First-principles data

## Cd3Mg2S3Te2 (11-20) [R3m], 8.5-Å-thick slab
SCAN+rVV10 results
ionization energy: 5.74 eV

## SnFeLa2O6 [R-3]
PBEsol results
remark: not the ground state
net spin moment: 0.40 μ_B/atom